DFT results

Ag2 Al1 Cu1 (010) surface (Cm), 4.4 Å film; r2SCAN; workfunction: 4.3 eV